Simulation summary

When cubic perovskite BaO3Ti is calculated with MACE-MPA-0 (machine-learned potential), the shear modulus (Hill average) is 104.8 GPa, the Young's modulus (Hill average) is 261.5 GPa, the elastic constant C11 is 285.4 GPa, the elastic constant C12 is 115.9 GPa, the elastic constant C44 is 120.9 GPa and the Poisson's ratio (Hill average) is 0.247. When it is measured, the Young's modulus is 120 GPa (cubic, ceramic, above Tc), the C11 is 214 GPa (cubic), the C12 is 140 GPa (cubic) and the C44 is 119 GPa (cubic). When BaO3Ti (P4mm) is measured, the shear modulus is 37 GPa (298 K) and the Poisson's ratio is 0.3 (ceramic, approximate value).
When rhombohedral Fe2Mn3Ni2 (R3m) is calculated with SevenNet-l3i5 (machine-learned potential), the shear modulus (Hill average) is 60.20 GPa, the Young's modulus (Hill average) is 169.5 GPa, the elastic constant C11 is 445.0 GPa, the elastic constant C12 is 222.0 GPa, the elastic constant C13 is 219.9 GPa and the elastic constant C33 is 546.4 GPa.
When trigonal HfS6Zr2 (P-3m1) is calculated with MACE-MPA-0 (machine-learned potential), the shear modulus (Hill average) is 58.33 GPa, the Young's modulus (Hill average) is 142.2 GPa, the elastic constant C11 is 271.5 GPa, the elastic constant C12 is 50.08 GPa, the elastic constant C13 is 8.11 GPa and the elastic constant C33 is 137.8 GPa.
We ran GGA-PBEsol on Mn5Si2Al (I4/mmm) and found that its shear modulus (Hill average) is 103.2 GPa, its Young's modulus (Hill average) is 264.9 GPa, its elastic constant C11 is 367.8 GPa, its elastic constant C12 is 39.71 GPa, its elastic constant C13 is 183.1 GPa and its elastic constant C33 is 303.9 GPa.
When tetragonal Au3Mo (I4/mmm) is calculated with SevenNet-0 (machine-learned potential), the shear modulus (Hill average) is 13.40 GPa, the Young's modulus (Hill average) is 39.17 GPa, the elastic constant C11 is 179.9 GPa, the elastic constant C12 is 154.9 GPa, the elastic constant C13 is 162.7 GPa and the elastic constant C33 is 200.9 GPa.
When PbCd2SnTe4 (Pmmm) is calculated with SevenNet-l3i5 (machine-learned potential), the shear modulus (Hill average) is 20.77 GPa, the Young's modulus (Hill average) is 53.64 GPa, the Poisson's ratio (Hill average) is 0.291, the longitudinal speed of sound in a polycrystal is 3.172 km/s, the transverse speed of sound in a polycrystal is 1.721 km/s and the elastic Debye temperature is 181.2 K.
When tetragonal Ag4CdSc5 (P4/mmm) is calculated with PET-OMat-S (machine-learned potential), the shear modulus (Hill average) is 26.45 GPa, the Young's modulus (Hill average) is 70.92 GPa, the elastic constant C11 is 92.00 GPa, the elastic constant C12 is 65.76 GPa, the elastic constant C13 is 65.49 GPa and the elastic constant C33 is 89.55 GPa.
When orthorhombic NbSbTi (Pnma) is calculated with PET-OMat-S (machine-learned potential), the shear modulus (Hill average) is 58.72 GPa, the Young's modulus (Hill average) is 152.8 GPa, the energy relative to the I4mm structure is -15.15 meV/atom, the Poisson's ratio (Hill average) is 0.301, the longitudinal speed of sound in a polycrystal is 5.261 km/s and the transverse speed of sound in a polycrystal is 2.808 km/s.
When rhombohedral O6V3Zr (R-3) is calculated with MACE-MPA-0 (machine-learned potential), the shear modulus (Hill average) is 44.22 GPa, the Young's modulus (Hill average) is 118.4 GPa, the elastic constant C11 is 172.9 GPa, the elastic constant C12 is 88.08 GPa, the elastic constant C13 is 98.11 GPa and the elastic constant C33 is 193.1 GPa.
When monoclinic Ag2F14Hf2Zn (C2/m) is calculated with SevenNet-l3i5 (machine-learned potential), the shear modulus (Hill average) is 26.15 GPa, the Young's modulus (Hill average) is 70.02 GPa, the Poisson's ratio (Hill average) is 0.339, the longitudinal speed of sound in a polycrystal is 4.506 km/s, the transverse speed of sound in a polycrystal is 2.225 km/s and the elastic Debye temperature is 301.8 K.
We ran PET-OMAD-S (machine-learned potential) on YCu2Si (Cmcm) and found that its shear modulus (Hill average) is 50.48 GPa, its Young's modulus (Hill average) is 130.5 GPa, its Poisson's ratio (Hill average) is 0.293, its longitudinal speed of sound in a polycrystal is 5.179 km/s, its transverse speed of sound in a polycrystal is 2.804 km/s and its elastic Debye temperature is 371.4 K.
When cubic Ca2O6WZn (Fm-3m) is calculated with PET-OMAD-S (machine-learned potential), the shear modulus (Hill average) is 50.51 GPa, the Young's modulus (Hill average) is 136.5 GPa, the elastic constant C11 is 248.2 GPa, the elastic constant C12 is 104.7 GPa, the elastic constant C44 is 39.79 GPa and the Poisson's ratio (Hill average) is 0.351.
We ran PET-OMat-S (machine-learned potential) on rhombohedral Cd3Hg5Se4Te4 (R3m) and found that its shear modulus (Hill average) is 13.56 GPa, its Young's modulus (Hill average) is 36.24 GPa, its elastic constant C11 is 59.18 GPa, its elastic constant C12 is 27.32 GPa, its elastic constant C13 is 23.77 GPa and its elastic constant C33 is 64.36 GPa.
We ran MACE-MPA-0 (machine-learned potential) on cubic CuMg2Ni (Fm-3m) and found that its shear modulus (Hill average) is 28.85 GPa, its Young's modulus (Hill average) is 76.48 GPa, its elastic constant C11 is 86.45 GPa, its elastic constant C12 is 66.20 GPa, its elastic constant C44 is 56.21 GPa and its Poisson's ratio (Hill average) is 0.325.
We ran SevenNet-0 (machine-learned potential) on tetragonal CoNi2Ti (P4/mmm) (at the lattice parameters of TiNi2Pd) (remark: doubtful: it relaxed to a cell whose proportions differ from the given one's by over 8%) and found that its shear modulus (Hill average) is 36.91 GPa, its Young's modulus (Hill average) is 101.8 GPa, its elastic constant C11 is 176.4 GPa, its elastic constant C12 is 96.91 GPa, its elastic constant C13 is 143.7 GPa and its elastic constant C33 is 197.1 GPa.
When Sr4AsBr5 (C2/m) is calculated with PET-MAD-S 1.6 (machine-learned potential), the shear modulus (Hill average) is 11.62 GPa, the Young's modulus (Hill average) is 28.89 GPa, the Poisson's ratio (Hill average) is 0.243, the longitudinal speed of sound in a polycrystal is 3.018 km/s, the transverse speed of sound in a polycrystal is 1.758 km/s and the elastic Debye temperature is 175.1 K.